Q: What does ωB97X-D3(BJ) give for gaseous PCl4 (name: phosphorus tetrachloride)?
A: The shortest distance from the central phosphorus atom to a ligand chlorine atom is 2.005 Å, the largest P–Cl separation between centre and ligand is 2.135 Å, the smallest chlorine–phosphorus–chlorine angle is 99 ° and the maximum Cl-P-Cl angle is 151 °.

Task: estimate the ωB97X-D3(BJ) result for gaseous PCl2(SMe)⁻ (doublet, anion of: dichloro(methanethiolato)phosphine).
Answer: shortest distance from the central phosphorus atom to a ligand chlorine atom 2.334 Å, largest P–Cl separation between centre and ligand 2.410 Å, P–S distance 2.112 Å, angle Cl-P-Cl 174 °, smallest Cl–P–S bond angle 84 ° and largest Cl–P–S bond angle 97 °

Task: estimate the ωB97X-D3(BJ) result for gaseous PCl2(OEt)⁺ (doublet, cation of: dichloro(ethoxy)phosphine).
Answer: shortest distance from the central phosphorus atom to a ligand chlorine atom 1.946 Å, largest P–Cl separation between centre and ligand 1.962 Å, P–O distance 1.537 Å, angle Cl-P-Cl 111 °, smallest Cl–P–O bond angle 108 ° and largest Cl–P–O bond angle 112 °